Calculated properties

PbGe$_5$C$_2$ (space group P3m1, #156) | GGA-PBEsol (remark: doubtful: the k-mesh, or the interpolation on it, may be too coarse) | N(E) within ~0.2 eV of E$_F$ 0.239 states/eV per atom
CsYV$_2$O$_7$ (space group Pmc2$_1$, #26) | PBE+U | volume per atom 13.9 Å3/atom